Within r2SCAN+rVV10, C<sub>13</sub>H<sub>17</sub>NOS (space group P-1, No. 2) is found to have a distance to the next valence band of 0.06 eV.